{"formula": "rutile TiO2 with 1 Ga for Ti and 1 Sb for Ti in 16 formula units", "case": "lowest arrangement found, stress-free, space group Fmm2", "xc": "r²SCAN+rVV10", "remark": "not checked against measurements", "average distance from Ti to its bonded neighbors [Å]": 1.954, "min. Ti bond length [Å]": 1.880, "effective coordination number of Ti": 6, "maximum deviation of titanium from its ideal crystallographic position [Å]": 0.10, "average distance from Sb to its bonded neighbors [Å]": 1.975, "min. Sb bond length [Å]": 1.970}
{"formula": "(In, V) co-doped rutile TiO2 with 1 In and 1 V on Ti sites in 16 formula units", "case": "most stable configuration found, cell and ions fully relaxed, Cm symmetry", "xc": "r²SCAN+rVV10", "remark": "not checked against measurements", "average distance from Ti to its bonded neighbors [Å]": 1.950, "min. Ti bond length [Å]": 1.833, "effective coordination number of Ti": 5.8, "maximum deviation of titanium from its ideal crystallographic position [Å]": 0.17, "average distance from In to its bonded neighbors [Å]": 2.110, "min. In bond length [Å]": 2.093}